## normal-density SiO2 continuous random network generated by bond switching, one Ar atom, most favorable site in one cell, center to nearest glass atom 3.22 Å before insertion, shortest contact after insertion 3.24 Å for Ar–O, no thermal motion
r2SCAN+rVV10 results
remark: the glass is a bond-switching model
largest harmonic wavenumber of the guest species with the host immobilized: 90 cm-1
2nd highest harmonic normal-mode frequency of the gas species with the glass network fixed: 40 cm-1
3rd highest harmonic vibrational wavenumber of the guest in the rigid glass: 30 cm-1

## gas-phase reaction MoH2Cp2 + C6H5OH → MoH(OC6H5)Cp2 + H2, second reactant: a molecular model of a phenolic hydroxyl; surface modeled: an oxidised carbon mask, or a resist
ωB97X-D3(BJ) results
S(products) − S(reactants) at 298 K and 1 bar: -57.8 J/(mol K)
ΔZPE of reaction: -18.2 kJ/mol

## gaseous IrH2Cl, name: chlorodihydridoiridium
binary-encounter-Bethe (BEB) theory on Hartree-Fock orbitals with an ωB97M-V threshold results
remark: not checked against measurements; Hartree-Fock's electronic state may differ from DFT's
total electron ionization cross section at 10 eV: 0.211 Å²
total electron ionization cross section at 12 eV: 0.768 Å²
total electron ionization cross section at 15 eV: 2.00 Å²
total electron ionization cross section at 20 eV: 4.57 Å²
total electron ionization cross section at 30 eV: 7.72 Å²
total electron ionization cross section at 50 eV: 10.1 Å²

## gas-phase reaction SnMe(NMe2)3 + H2O → Sn(NMe2)3(OH) + CH4
PBE0-D3(BJ) results
remark: not checked against measurements; the barrier from the reactants' complex may be much higher
single-step enthalpy barrier at 298 K from separated reactants: 122.4 kJ/mol
activation entropy at 298 K and 1 bar for a single step, relative to separated reactants: -163 J/(mol K)

## Si, F–C complex (F_i–C_i), charge 0, spin 1/2, about Cs symmetry, nucleus: F with 1 Si at 1.66 Å, part of the defect, 2.7 Å from the atom with the most spin
r2SCAN on HSE06 geometries results
remark: sensitive to the k-mesh; rough, as it's sensitive to the k-mesh; in a test radical the isotropic part was over 25% off the all-electron value
¹⁹F isotropic hfc constant: -6.56 MHz
anisotropic hf coupling A_aniso of ¹⁹F (A∥ = A_iso + 2A_aniso): 1.64 MHz

## V_O defect in the interface region of a-HfO2 on a-SiO2, d = 3.1 Å from interface 1 into a-SiO2, local coordination 2 × Si
HSE06 hybrid DFT results
remark: one site in one model; this method missed its lab check
(+2/0) charge transition level above the VBM of amorphous HfO2: 2.76 eV
conduction band minimum of amorphous HfO2 minus the (+2/0) charge transition level: 2.79 eV
(+2/0) charge transition level above the VBM of amorphous SiO2: 3.56 eV
conduction band minimum of amorphous SiO2 minus the (+2/0) charge transition level: 3.91 eV
(0/-1) charge transition level above the VBM of amorphous HfO2: 4.99 eV
conduction band minimum of amorphous HfO2 minus the (0/-1) charge transition level: 0.56 eV

## the aqueous cleavage of the Si-Si bond of Si(OH)3-SiH2BH3⁻ (a cluster model of boron-doped silicon) by F⁻, 3 further explicit waters, etchant at 1 mol/L, associative path
LC-ωPBE-D3(BJ)/SMD//B3LYP-D4 results
remark: this method missed its lab check; the change with temperature is unreliable; continuum solvation is poor at so high a charge
lg(k/s⁻¹) per bond from Eyring theory at 80 °C and c(etchant) = 1 mol/L: -9.0

## hydroxylated monoclinic HfO2(-111), with 2.3 terminal OH and 2.3 bridging OH per nm², surface Hf atom (bonded to 6 O, and to O of the adsorbate; 1.8 Å below the adsorbate-free surface's top heavy atom) beside intact adsorbed MeOH, coverage 0.76 per nm²
HSE06 ΔSCF on r2SCAN+rVV10 geometries results
remark: its lab check passed, but had no case like this; its calibration, in a metal, may not carry over; less sure for a transition metal in a compound
E_B(Hf 4f7/2) (adsorbate-free surface E_vac = 0, calibrated to one experimental line): 21.50 eV

## gas-phase formation of MoO2(SiCl3)Cl and HCl from MoO2Cl2 and SiHCl3 by silylation
ωB97M-V//ωB97X-D3(BJ) results
remark: not checked against measurements; a species has a lower, rearranged form
molar reaction enthalpy Δ_rH at T = 298 K: 112.3 kJ/mol
Gibbs free energy of reaction at 100 °C and 1 bar: 116.5 kJ/mol
Gibbs free energy of reaction at 200 °C and 1 bar: 118.8 kJ/mol
Gibbs free energy of reaction at 300 °C and 1 bar: 121.2 kJ/mol
Gibbs free energy of reaction at 400 °C and 1 bar: 123.7 kJ/mol

## ZnO, substitutional Ru impurity at the Zn site (Ru_Zn), ground-state structure at each charge state q
HSEsol results
remark: not checked against measurements
(2+/1+) CTL above the VBM: 1.73 eV
pressure coefficient of the (+2/+1) charge transition level with respect to the valence band edge: -12 meV/GPa
d(E_C − E_T)/dp, +2/+1 level: 27 meV/GPa

## pristine GaN(10-10) after adsorption of 2.0 HCl/nm², 0.99 nm^2 surface supercell
r2SCAN+rVV10 results
remark: from a provisional projection
mean ICOHP for H-N pairs where the added H binds to 1 N: -8.63 eV
ICOBI-derived mean bond order of H–N bonds formed by added H having 1 N in the first coordination shell: 0.83

## isolated neutral Mo–Sn diatomic system, lowest-lying state found, measured from the free-atom dissociation limit
scalar-relativistic LDA results
remark: not checked against measurements
interatomic potential at 2.4 Å: -2.412 eV

## clean Mo(110), reaction Mo(NtBu)2(NMe2)2 → Mo(NtBu)(NMe2)2* + NtBu* (Mo(NtBu)2(NMe2)2 = bis(tert-butylimido)bis(dimethylamido)molybdenum), 1.54 nm² supercell, gas pressure 10 Pa
transition-state theory on optB88-vdW//r2SCAN+rVV10 results
remark: r2SCAN+rVV10 missed its lab check on sticking probabilities
log10 of the net turnover frequency in s⁻¹ at 150 °C, neglecting competing reactions: 4.2
log10 of the net turnover frequency in s⁻¹ at 250 °C, neglecting competing reactions: 4.1
log10 of the net turnover frequency in s⁻¹ at 350 °C, neglecting competing reactions: 4.1
log10 of the net turnover frequency in s⁻¹ at 450 °C, neglecting competing reactions: 4.0

## amorphous WO3 with 4.1 OH per nm² (a model of tungsten's native oxide), carrying the product of O-H* + MoO2Cl2 → O-MoO2Cl* + HCl, H2 adsorbed, 1.46 nm² supercell, gas pressure 10 Pa
transition-state theory on rev-vdW-DF2//r2SCAN+rVV10 results
remark: not checked against measurements; one patch of a glass that a learned potential made; the precursor's own reaction is doubtful
log10 of the equilibrium fractional coverage by the intact molecule at 250 °C, ignoring reactions: -7.1

## antipolar orthorhombic ZrO2 (Pbca) with 6.25 cat.% Gd, 6.25 cat.% Sc and charge-compensating oxygen vacancies (3.12% of O sites), fully relaxed Zr28Gd2Sc2O62 supercell, one special quasi-random structure
r2SCAN+rVV10 results
remark: not checked against measurements; a more distorted form of the stress-free polar phase is lower
ΔE vs. Pca2_1: -6.7 meV per formula unit

## surface-hydroxylated (0001) α-Al2O3 (areal density of bridging OH = 15.3 nm⁻²), surface O atom (bonded to 2 Al, and to Si of the adsorbate; accepting an H bond from O; 0.1 Å above the adsorbate-free surface's top heavy atom) beside the adsorbed product of the step O-H* + SiH(NMe2)3 → O-SiH(NMe2)2* + HNMe2, θ = 0.73 nm⁻²
HSE06 ΔSCF on r2SCAN+rVV10 geometries results
remark: its lab check passed, but had no case like this; the product may have lower forms
E_B(O 1s) (adsorbate-free surface E_vac = 0, calibrated to one experimental line): 535.02 eV
binding energy offset of the oxygen 1s photoemission peak from the substrate's own peak: 0.87 eV

## atomic O adsorbed on Rh(111) precovered with 1.9 (EtCp) per nm², 1.57 nm² cell
r2SCAN+rVV10//rev-vdW-DF2 results
remark: the same calculation in rev-vdW-DF2 missed its lab check on clean surfaces; the slab's lower magnetic state isn't used
energy of formation from H2O(g) and H2(g): 0.26 eV

## aqueous [GeCl4(OH)2]²⁻, octahedral, singlet
ωB97M-V/SMD//B3LYP-D4 with no outer waters results
E(HOMO): -9.245 eV
E(LUMO) (may correspond to a diffuse state): 0.429 eV
continuum solvation energy: -731.4 kJ/mol
dipole moment relative to the centre of mass: 0.96 D

## reaction Ru(cyclo[CH2CHCHCHCHCH])(cymene)* → Ru(cymene)* + cyclo[CH2CHCHCHCHCH]* on Ru(10-11), cymene: p-cymene
r2SCAN+rVV10//rev-vdW-DF2 results
remark: this method puts whole depositions too far uphill
ΔE_rxn (species adsorbed separately): -0.40 eV

## a free-standing (010) film of 12 cation layers cut from monoclinic (P21/c) Hf0.5Zr0.5O2, Hf and Zr in alternate planes, bare
r2SCAN+rVV10 results
remark: not checked against measurements; the k-mesh can miss a band edge
ionization energy (IE) on the side with the higher vacuum energy: 8.18 eV
surface ionization potential on the side where the vacuum level lies lower: 8.11 eV
electron affinity (EA) at the higher-vacuum-level face: 4.15 eV
electron affinity of the surface with the lower vacuum level: 4.07 eV
calculated VBM–CBM gap (counting any surface states): 4.03 eV

## clean Pt(111), one impact of a neutral 14.3 eV Xe atom, angle to normal: 45°, impact parameters: 0.92 Å and 1.05 Å (two top-layer Pt atoms), slab temperature: 0 K, depth origin: topmost host atom, positive downward
r2SCAN molecular dynamics results
remark: one trajectory, not a mean
shortest projectile–atom distance in the 1.3 fs snapshot: 4.42 angstrom
shortest projectile–atom distance in the 16.5 fs snapshot: 3.92 angstrom
shortest projectile–atom distance in the 30.6 fs snapshot: 3.51 angstrom
shortest projectile–atom distance in the 44.8 fs snapshot: 3.18 angstrom
shortest projectile–atom distance in the 59 fs snapshot: 2.83 angstrom
shortest projectile–atom distance in the 73.6 fs snapshot: 2.24 angstrom

## aqueous-phase Si–N bond breaking by HCl in silicon nitride modeled by the Si(NH2)2(OH)-NHSiH3 cluster, explicit solvation by 3 extra waters, 1 molar etchant in preassociated form, associative channel
r2SCAN-D4/SMD//B3LYP-D4 results
remark: this method missed its lab check; the change with temperature is unreliable; probably overstates the barrier, as another protonated group would leave first; ωB97M-V's Si-N barriers are far below those from measured etch rates
log10 k (Eyring, per bond, k in s⁻¹, 80 °C, 1 M preassociated etchant): -3.3

## gaseous ZnFBr, name: bromofluorozinc
B2GP-PLYP-D3(BJ)//ωB97X-D3(BJ) results
remark: not checked against measurements
adiabatic ionisation potential (AIP): 11.12 eV
EA_vert: 0.34 eV
adiabatic electron affinity (AEA): 1.06 eV
VDE of the anion: 2.27 eV

## clean Cu(111), ordered monolayer of the thiol C11H22S (R-SH → RS* + ½ H2, R = undec-10-enyl), molecules packed at 5.21 per nm², 2 to a cell
r2SCAN+rVV10 on rev-vdW-DF2 geometries results
remark: not checked against measurements
work function of the unfunctionalized surface: 4.95 eV

## the aqueous equilibrium [Zn(C2H3N3)(H2O)5]²⁺ ⇌ [Zn(C2H2N3)(H2O)5]⁺ + H⁺, ligand, in any protonation state: 1,2,4-triazole
r2SCAN-D4/SMD//B3LYP-D4 with 12 explicit outer waters results
remark: the same calculation in ωB97M-V/SMD missed its lab check; the method's mean absolute error on like measurements is 2.6 log units
acid ionization constant (pK_a) at 25 °C: 6.1

## H-containing amorphous SiOCN (11 at.% H, simulated as Si40O40N18C10H14), one H2O molecule, at one cell's bottleneck, in a ring of 9 Si, 2 C, 2 N and 5 O atoms, centred 2.24 Å from the nearest atom of the undisturbed glass, closest contact O to H 2.26 Å
r2SCAN+rVV10 results
remark: the glass is a bond-switching model; for the intact gas, which may also react with the glass
length of the diffusive jump over the energy barrier: 4.8 angstrom
maximum net host-atom displacement Δr_max for the jump: 1.9 angstrom
hopping barrier for that one jump from its shallower minimum, using coarser settings: 0.22 eV
single-hop migration barrier from the deeper site (coarser settings): 0.64 eV

## gaseous RuMe(CO)⁻, triplet, anion of: carbonyl(methyl)ruthenium
B2GP-PLYP-D3(BJ)//ωB97X-D3(BJ) results
remark: a ground state's spin is unsure
electronic energy difference (singlet minus triplet): -0.23 eV

## wurtzite ZnO with Se on 2.08% of the anion sites, stress-free, Zn48O47Se cell
HSE06 hybrid DFT results
remark: the same calculation in r2SCAN+rVV10 missed its lab check
ε_∞ perpendicular to c: 3.81
out-of-plane optical dielectric constant (parallel to c): 3.88

## surface step Al(CH3)3Cl* + ScCl2* → Al(CH3)2Cl* + Sc(CH3)Cl2* on the Al/Sc-terminated (111) face of Al3Sc
rev-vdW-DF2 results
remark: the saddle is only one stage's, and another may be higher; DFT didn't follow the whole path
Al-C bond length in the transition state (breaking bond): 3.00 angstrom
d_TS(C-Sc), forming bond: 2.29 angstrom
TS imaginary mode frequency with a frozen slab (absolute value): 70 cm-1
total net Bader charge of the adsorbed species in the TS geometry: -0.60 e
ZPE difference between transition state and initial state: -0.02 eV

## free-standing rock-salt (Fm-3m) MgO(110) slab with 10 cation layers, 2×2 supercell, 7 H2O adsorbed on each surface per 50 Å² cell
r2SCAN+rVV10 results
remark: not checked against measurements
effective coordination number in cation layer 1 from the surface, averaged over both faces: 5.8
effective coordination number in cation layer 2 from the surface, averaged over both faces: 6.0
effective coordination number in cation layer 3 from the surface, averaged over both faces: 6.0
effective coordination number in cation layer 4 from the surface, averaged over both faces: 6.0
effective coordination number in cation layer 5 from the surface, averaged over both faces: 6.0

## amorphous In-Ga-Zn oxide (In:Ga:Zn = 1:1:2), Zn atom (bonded to 4 O; 2.72 Å from the defect) at interstitial H (charge -1; as H on metal; nearest metals Ga at 1.7 Å, In at 1.9 Å, Zn at 2.7 Å, In at 3.1 Å and Zn at 3.2 Å)
r2SCAN meta-GGA results
remark: such values missed their lab check; a learned potential made the glass; usually not the lowest form at this charge
⁶⁷Zn quadrupolar coupling constant C_Q: 19.1 MHz
η_Q: 0.19

## layered hexagonal (held flat) AlN with Ca on 12.5% of the cation sites and Si on 12.5% of the cation sites, stress-free, one quasi-random Al36Ca6Si6N48 cell
r2SCAN+rVV10 results
cell volume divided by the number of cation sites: 20.63 Å3
lattice parameter ratio c/a: 1.259